Formula; Space group; Case; Method; Result
Ag1 Te1 Tl1; No. 62; carriers: holes, per-atom: 0.1; DFT (r2SCAN); "r2SCAN superconducting transition temperature at a doping of 0.1 holes per atom 0.6 K; r2SCAN-based critical temperature for superconductivity in anisotropic theory under p-type doping of 0.1 holes per atom 0.6 K; EPC constant λ at a p-type doping level of 0.1 holes/atom (r2SCAN) 0.49; logarithmic average phonon frequency ω_log at 0.1 holes per atom in r2SCAN 4.9 meV"
Hf1 La2 N2 O4 Ti1; No. 7; -; DFT (r2SCAN); "modulus of rigidity 95 GPa; Young's modulus 241 GPa"